First-principles data

[GGA-PBEsol] trigonal Co₇Ge₃Si (space group P3m1): lattice constant a = 3.883 Å, lattice constant c = 9.759 Å
[HLE17] monoclinic CoC₁₄N₂H₁₈O₅ (space group Pm), chlorine replacing oxygen (Cl_{O}) (site 1 of 5), 1 in 5 (remark: doubtful): theoretical widest gap near the Fermi level = 1.090 eV
[r²SCAN] trigonal Hf₇ZrC₃N₅ (space group P3m1): energy of formation = -1.50 eV/atom
[r2SCAN+rVV10] monoclinic AuTlBr₄ (space group C2/m), 2D sheet, 4 layers: theoretical band gap = 0.94 eV
[LDA] CoGa2Al6 (space group Immm), (110) surface, 13.5 Å film: theoretical band gap = 0.00 eV
[BEEF-vdW] monoclinic Mo₃VS₄Te₄ (space group Pm), chlorine replacing tellurium (Cl_{Te}) (site 3 of 4), 1 in 8: density of states within about 0.4 eV of the Fermi level = 0.508 states/eV per atom
[r²SCAN] monoclinic BaCu₆SeTe₆ (space group P2), bismuth replacing tellurium (Bi_{Te}) (site 2 of 4), 1 in 12: substitution energy = 1.05 eV
[HSE] orthorhombic La₅SnGe₂ (space group Fmmm), neutral vacant germanium site (Va_{Ge}), 32-atom cell, from the pure elements (remark: doubtful: it includes the strain energy of another functional's geometry): defect formation energy = 2.85 eV
[r2SCAN+D3(BJ)-ATM] tetragonal IrRh₄ (space group I4/m), (110) surface plane, 12.7 Å film: surface energy = 3.08 J/m2
[MS-PBEl] Sc₆SiSe₅, (010) thin film, about 12 Å thick ({110} on the underlying cubic axes), with Al for the outermost Sc: work function = 4.46 eV
[r²SCAN] rhombohedral Ca₃Y₃AgS₈ (space group R3̄m): lattice constant a = 7.890 Å, lattice constant c = 19.48 Å
[rVV10] monoclinic Sn₄S₄Se₃Te (space group Pm), neutral vacant sulfur site (Va_{S}) (site 4 of 4), 24-atom cell: density of states within about 0.4 eV of the Fermi level = 0.211 states/eV per atom
[GGA-PBEsol] orthorhombic Pb₃CdTe₄ (space group Cmmm): energy of formation = -0.32 eV/atom
[r2SCAN+rVV10] TaMo2Si6 (space group C2/m): density of states within about 0.2 eV of the Fermi level = 0.282 states/eV per atom
[r²SCAN] monoclinic Co₂V₂O₇ (cobalt pyrovanadate) (space group C2/m), (010) surface plane, 8.5 Å film (remark: doubtful: the cell isn't fully relaxed): ionization energy = 6.00 eV
[GGA-PBEsol] tetragonal TiNb₂Si₂ (space group P4/mbm), (100) surface plane, 10.0 Å film: density of states within about 0.2 eV of the Fermi level = 0.816 states/eV per atom
[PBEsol+DMFT] PdCoO₂ delafossite, antimony replacing palladium (Sb_{Pd}), 1 in 7: largest lasting moment of a d shell in the paramagnet = 0.157 μB, largest instantaneous moment of a d shell = 1.029 μB
[HSE] NbIr3 (space group Pm-3m), Re substituting for Nb, 1 in 8: density of states within about 0.4 eV of the Fermi level = 0.325 states/eV per atom
[SCAN+rVV10] kesterite-type Cu₂ZnGeTe₄, hafnium replacing copper (Hf_{Cu}) (site 2 of 2), 1 in 8: theoretical gap between filled and empty levels = 0.000 eV
[HSE] ScAu3 (space group Pmmn), (001) surface, 14.9 Å film: theoretical band gap = 0.00 eV
[PET-OMat-S (machine-learned potential)] tetragonal ScNi₂Au (space group P4/mmm), neutral gold antisite on the scandium site (Au_{Sc}), 32-atom cell, from the pure elements: defect formation energy = 2.15 eV
[GGA-PBEsol] orthorhombic CaNiGa₂ (space group Cmcm), (001) surface plane, 13.8 Å film: surface energy = 1.33 J/m2
[GGA-PBEsol] hexagonal Hf₃ZrIn₃ (space group P6₃/m), (0001) surface plane, 12.5 Å film: density of states within about 0.2 eV of the Fermi level = 0.948 states/eV per atom
[r2SCAN+rVV10] RuAsSe (space group P21), (001) surface, 8.5 Å film: work function = 4.99 eV